Computed values

r2SCAN+rVV10 run on a single Cu adatom on Co(0001) under 3% of biaxial tension (remark: not checked against measurements) finished: hopping barrier along the easiest diffusion direction = 0.074 eV
RPBE run on a single Co adatom on Cu(111) with Si in a quarter of its top layer (remark: not checked against measurements; the added element's arrangement is assumed) finished: hopping barrier along the easiest diffusion direction = 0.540 eV, activation energy for adatom exchange with a surface atom = 0.733 eV
RPBE run on single Ru adatom on 1 ML pseudomorphic Au/W(110) (remark: not checked against measurements; the added element's arrangement is assumed) finished: hopping barrier along the easiest diffusion direction = 0.393 eV, activation energy for adatom exchange with a surface atom = 0.300 eV
PBEsol run on single Mo adatom on 1 ML pseudomorphic Co/Ru(0001) (remark: not checked against measurements; the adatom is metastable, as it's lower once it enters or rearranges the surface; it may sink or react before it hops; it's partly embedded in the top layer; the added element's arrangement is assumed) finished: hopping barrier along the easiest diffusion direction = 0.706 eV, activation energy for adatom exchange with a surface atom = 0.697 eV
r2SCAN+rVV10 run on single rhodium adatom on the clean (001) face of tetragonal W2N isostructural with β-Mo2N (remark: this method missed its lab check on barriers; the slab's magnetism may be an artefact; the surface is metastable, as it has a lower form) finished: hopping barrier along the easiest diffusion direction = 1.110 eV, activation energy for adatom hopping in the second easiest direction = 1.152 eV
r2SCAN+rVV10 run on individual copper atom adsorbed on the (110) surface of tantalum under an equibiaxial compressive strain of 3% (remark: not checked against measurements) finished: hopping barrier along the easiest diffusion direction = 0.305 eV
r2SCAN+rVV10 run on single Ru adatom on Cl-terminated Si(111) (one Cl per surface Si atom) (remark: this method missed its lab check on barriers; the adatom is metastable, as it's lower once it enters or rearranges the surface; it may sink or react before it hops; it lies within the top layers, so is no ordinary adatom; may depend on the cell and k-mesh; assumes that the spin changes freely along the path) finished: hopping barrier along the easiest diffusion direction = 0.901 eV
RPBE run on Mo on Rh(111)-supported pseudomorphic bilayer Ir (one adatom) (remark: not checked against measurements; the added element's arrangement is assumed) finished: hopping barrier along the easiest diffusion direction = 0.546 eV